Simulation summary

Within r2SCAN+U+rVV10, CoMoTeO6 (P21212) is found to have a magnetization M of 0.00 μ_B/atom.
Within r²SCAN, Sc5Cu2In4 (Pbam) (remark: the magnetic order is undecided) is found to have a magnetization M of 0.02 μ_B/atom.